First-principles data

Crystal	Symmetry	System	Functional	Remark	Result
Rb2TaNbO6	Pmm2, orthorhombic	-	SevenNet-l3i5 (machine-learned potential)	without LO-TO splitting	highest-frequency Γ mode without LO–TO splitting 857 cm^-1
CdSiN2	R3m, rhombohedral	-	DFT-r2SCAN	-	density 5.730 g/cm3; average nearest-neighbor distance 1.830 Å; a-axis length 3.134 Å; lattice parameter c 17.22 Å; average distance from the Cd site to its 4 nearest neighbors 2.195 Å
In2GaN2As	Imm2, orthorhombic	-	DFT-PBEsol	-	density 6.408 g/cm3; average nearest-neighbor distance 2.107 Å; a-axis length 3.686 Å; b 10.72 Å; lattice parameter c 5.275 Å; average distance from the N site to its 4 nearest neighbors 2.137 Å
SnSi3	R3m	+3% uniaxial strain along [0001]	CHGNet 0.3.0 (machine-learned potential)	-	lowest q = 0 optical phonon frequency ν_opt (minus sign if imaginary) 73.63 cm^-1